According to r²SCAN, Al5As7Ga3P (Pm) has an electron effective mass of 0.16 electron masses.

At the revTPSS level, O3Sc4 (I4/mmm) shows a density of states within about 0.2 eV of the Fermi level of 0.637 states/eV per atom.

According to r²SCAN, rhombohedral CsF3Pb has an electron effective mass of 0.90 electron masses.

At the PBEsol level, Nb4PtRu5 (C2/m) shows a formation energy of -0.29 eV per atom.

According to DD-RSH-CAM, ZrTiNi2Si2 (P-4m2) (on the lattice of ZrTiPt2Si2) has a calculated band gap of 0.38 eV.

According to rev-vdW-DF2, Ag2HfBr5I (I4mm) (remark: doubtful) has a hole mass (harmonic mean over directions) of 1.052 m_e.

At the LDA level, SiW (P2_13) (remark: doubtful: it includes the strain energy of another functional's geometry) shows a formation energy of -0.26 eV per atom.

At the PBE0 level, C2CdFeO6 (R-3) (ferromagnetic (10-11) sheets with alternating magnetization) shows a calculated band gap of 4.17 eV.